Computed values

* Ti6SiAs2 [P-62m]: r²SCAN states at the Fermi level 0.31 per eV per atom
* Mo3Nb4Ta4 [C2/m]: r²SCAN absorption of a small sphere in water (400 to 700 nm) 12 μm²/μm³, absorption of a small sphere in water (700 to 1350 nm) 4.5 μm²/μm³
* ordered Zr0.5Ti0.5Se2 [P2/m]: r2SCAN+rVV10 interband ε2 (3 eV) 4.8, interband ε2 (5 eV) 9.6
* PaGdRa2O6 [Fm-3m]: r²SCAN sizes of spin moments (with spin-orbit coupling, Gd) 6.81 μB, net spin moment (with spin-orbit coupling) 6.97 μB per formula unit